DFT results

When the gas-phase reaction BBr3(OMe2) → BBr3 + Me2O is calculated with ωB97M(2)//PBE0-D3(BJ) (remark: this method missed its lab check), the bond-breaking enthalpy at 298 K is 61.7 kJ mol⁻¹.
We ran ωB97M-V//PBE0-D3(BJ) on the gas-phase reaction WCp2H2 → WCp2H + H (remark: not checked against measurements) and found that its bond-breaking enthalpy at 298 K is 304.9 kJ mol⁻¹, its Δ$_{r}$G (298 K, 1 bar) is 267 kJ mol⁻¹, its Δ$_{r}$G (500 K, 1 bar) is 242 kJ mol⁻¹ and its Δ$_{r}$G (700 K, 1 bar) is 216 kJ mol⁻¹.
When the gas-phase reaction Ti(CF3)(NMe2)3 → Ti(NMe2)3 + CF3 is calculated with CCSD(T)//PBE0-D3(BJ), the bond-breaking enthalpy at 298 K is 320.0 kJ mol⁻¹.
When the gas-phase reaction Mn(MeCp)2 → Mn(MeCp) + MeCp is calculated with PBE0-D3(BJ) (remark: not checked against measurements; a ground state's spin is unsure), the bond-breaking enthalpy at 298 K is 249.5 kJ mol⁻¹ and the entropy of reaction, ΔS$_{rxn}$ (T = 298 K, P = 1 bar) is 237 J/(mol K).
When the gas-phase reaction MnCp(CO)2(PH3) → MnCp(CO)2 + PH3 is calculated with ωB97M(2)//PBE0-D3(BJ) (remark: this method missed its lab check; far from the other functionals; a ground state's spin is unsure), the bond-breaking enthalpy at 298 K is 266.1 kJ mol⁻¹.
We ran ωB97M(2)//PBE0-D3(BJ) on the gas-phase reaction ZnF → Zn + F and found that its bond-breaking enthalpy at 298 K is 287.0 kJ mol⁻¹.
We ran ωB97M-V//PBE0-D3(BJ) on the gas-phase reaction Ti(MeCp)(OtBu)3 → Ti(MeCp)(OtBu)2 + OtBu (remark: not checked against measurements) and found that its bond-breaking enthalpy at 298 K is 347.0 kJ mol⁻¹, its Δ$_{r}$G (298 K, 1 bar) is 284 kJ mol⁻¹, its Δ$_{r}$G (500 K, 1 bar) is 238 kJ mol⁻¹ and its Δ$_{r}$G (700 K, 1 bar) is 193 kJ mol⁻¹.
When the gas-phase reaction Zr(MeCp)(OiPr)3 → Zr(MeCp)(OiPr)2 + OiPr is calculated with ωB97M-V//PBE0-D3(BJ) (remark: not checked against measurements), the bond-breaking enthalpy at 298 K is 452.5 kJ mol⁻¹, the Δ$_{r}$G (298 K, 1 bar) is 397 kJ mol⁻¹, the Δ$_{r}$G (500 K, 1 bar) is 356 kJ mol⁻¹ and the Δ$_{r}$G (700 K, 1 bar) is 316 kJ mol⁻¹.
When the gas-phase reaction GaF2 → GaF + F is calculated with ωB97M-V//PBE0-D3(BJ) (remark: not checked against measurements), the bond-breaking enthalpy at 298 K is 275.3 kJ mol⁻¹, the Δ$_{r}$G (298 K, 1 bar) is 243 kJ mol⁻¹, the Δ$_{r}$G (500 K, 1 bar) is 221 kJ mol⁻¹ and the Δ$_{r}$G (700 K, 1 bar) is 199 kJ mol⁻¹.
We ran PBE0-D3(BJ) on the gas-phase reaction Ir(iPr-amd)(CO)2 → Ir(CO)2 + iPr-amd (iPr-amd: N,N'-diisopropylacetamidinato) (remark: not checked against measurements; spin-orbit coupling is treated only roughly) and found that its bond-breaking enthalpy at 298 K is 427.3 kJ mol⁻¹ and its entropy of reaction, ΔS$_{rxn}$ (T = 298 K, P = 1 bar) is 186 J/(mol K).
When the gas-phase reaction GeH2(PMe3) → GeH2 + PMe3 is calculated with PBE0-D3(BJ) (remark: not checked against measurements), the bond-breaking enthalpy at 298 K is 159.0 kJ mol⁻¹ and the entropy of reaction, ΔS$_{rxn}$ (T = 298 K, P = 1 bar) is 140 J/(mol K).
We ran r2SCAN-D4//PBE0-D3(BJ) on the gas-phase reaction AlH3 → AlH2 + H (remark: not checked against measurements) and found that its bond-breaking enthalpy at 298 K is 337.1 kJ mol⁻¹.
We ran ωB97M(2)//PBE0-D3(BJ) on the gas-phase reaction MgCp(nPr) → MgCp + nPr (remark: not checked against measurements) and found that its bond-breaking enthalpy at 298 K is 242.2 kJ mol⁻¹.
We ran ωB97M-V//PBE0-D3(BJ) on the gas-phase reaction MoCl(OH)4 → MoCl(OH)3 + OH (remark: not checked against measurements) and found that its bond-breaking enthalpy at 298 K is 299.1 kJ mol⁻¹, its Δ$_{r}$G (298 K, 1 bar) is 253 kJ mol⁻¹, its Δ$_{r}$G (500 K, 1 bar) is 221 kJ mol⁻¹ and its Δ$_{r}$G (700 K, 1 bar) is 190 kJ mol⁻¹.
We ran r2SCAN-D4//PBE0-D3(BJ) on the gas-phase reaction PBr2 → PBr + Br and found that its bond-breaking enthalpy at 298 K is 268.9 kJ mol⁻¹.
When the gas-phase reaction AlF3(thf) → AlF3 + THF (thf: tetrahydrofuran) is calculated with PBE0-D3(BJ) (remark: this method missed its lab check), the bond-breaking enthalpy at 298 K is 157.0 kJ mol⁻¹ and the entropy of reaction, ΔS$_{rxn}$ (T = 298 K, P = 1 bar) is 148 J/(mol K).
We ran ωB97M-V//PBE0-D3(BJ) on the gas-phase reaction Mo(vinyl)F5 → MoF5 + vinyl (remark: not checked against measurements) and found that its bond-breaking enthalpy at 298 K is 127.6 kJ mol⁻¹, its Δ$_{r}$G (298 K, 1 bar) is 69 kJ mol⁻¹, its Δ$_{r}$G (500 K, 1 bar) is 29 kJ mol⁻¹ and its Δ$_{r}$G (700 K, 1 bar) is -10 kJ mol⁻¹.
When the gas-phase reaction Ir(tfac)3 → Ir(tfac)2 + tfac (tfac: trifluoroacetylacetonato) is calculated with ωB97M(2)//PBE0-D3(BJ) (remark: not checked against measurements), the bond-breaking enthalpy at 298 K is 342.5 kJ mol⁻¹.
When the gas-phase reaction SnH(NMe2)3 → Sn(NMe2)3 + H is calculated with r2SCAN-D4//PBE0-D3(BJ), the bond-breaking enthalpy at 298 K is 247.1 kJ mol⁻¹.
We ran ωB97M(2)//PBE0-D3(BJ) on the gas-phase reaction Ti(CH2SiMe3)(NMe2)3 → Ti(NMe2)3 + CH2SiMe3 and found that its bond-breaking enthalpy at 298 K is 293.4 kJ mol⁻¹.
We ran CCSD(T)//PBE0-D3(BJ) on the gas-phase reaction Fe(CO)4(N2) → Fe(CO)4 + N2 (remark: a ground state's spin is unsure; the program warned about an electronic state; a large T1 diagnostic) and found that its bond-breaking enthalpy at 298 K is 83.0 kJ mol⁻¹.
We ran ωB97M-V//PBE0-D3(BJ) on the gas-phase reaction BMe2(OSiMe3) → BMe2 + OSiMe3 (remark: not checked against measurements) and found that its bond-breaking enthalpy at 298 K is 627.5 kJ mol⁻¹, its Δ$_{r}$G (298 K, 1 bar) is 572 kJ mol⁻¹, its Δ$_{r}$G (500 K, 1 bar) is 532 kJ mol⁻¹ and its Δ$_{r}$G (700 K, 1 bar) is 492 kJ mol⁻¹.
When the gas-phase reaction InH3(NH3) → InH3 + NH3 is calculated with r2SCAN-D4//PBE0-D3(BJ) (remark: this method missed its lab check), the bond-breaking enthalpy at 298 K is 76.4 kJ mol⁻¹.
When the gas-phase reaction SbH2F → SbH2 + F is calculated with CCSD(T)//PBE0-D3(BJ), the bond-breaking enthalpy at 298 K is 416.7 kJ mol⁻¹.